rock-salt ThC [Fm-3m], (001) surface, 10.6 Å film by DFT-PBEsol -> γ_surf 0.95 J/m²
Li2O [P42/mnm], (001) surface, 4.6 Å film by DFT (LDA) (remark: doubtful: it includes the strain energy of another functional's geometry) -> γ_surf 1.39 J/m²
Ti7Cr6 (10-11) surface [R-3m], 12.3-Å-thick slab by DFT-PBEsol -> γ_surf 2.63 J/m²
Mg6Ga2N (111) surface [Fm-3m], 5.0-Å-thick slab by r2SCAN+D3(BJ)+SOC (remark: doubtful: it includes the strain energy of another functional's geometry) -> γ_surf 0.91 J/m²
Ba4CaTe5 (11-20) surface [R-3m], 9.6-Å-thick slab by DFT-HSE06 -> γ_surf 0.51 J/m²
NbRuP (010) surface [Pnma], 3.7-Å-thick slab by TM (remark: doubtful: it includes the strain energy of another functional's geometry) -> γ_surf 2.82 J/m²
LaRu2Si2N [I4/mmm], (100) surface, 8.1 Å film by DFT-r2SCAN -> γ_surf 2.04 J/m²
Mn3Fe4 (110) surface [C2/m], 11.4-Å-thick slab by DFT-HSE06 (remark: doubtful: it includes the strain energy of another functional's geometry) -> γ_surf 2.08 J/m²
MnIr2Ni6 (001) surface [P-1], 10.8-Å-thick slab by r2SCAN+rVV10 (remark: not the ground state; doubtful: it includes the strain energy of another functional's geometry) -> γ_surf 2.83 J/m²
Sc4ZrPd5 (110) surface [P4/mmm], 9.1-Å-thick slab by BLYP (remark: doubtful: it includes the strain energy of another functional's geometry) -> γ_surf 0.95 J/m²
TaNb2Mo3 [Cmmm], (010) surface, 9.2 Å film by BLYP (remark: doubtful: it includes the strain energy of another functional's geometry) -> γ_surf 1.96 J/m²
wurtzite-derived BeSiN2 (100) surface, 10.0-Å-thick slab by BEEF-vdW (remark: doubtful: it includes the strain energy of another functional's geometry) -> γ_surf 2.52 J/m²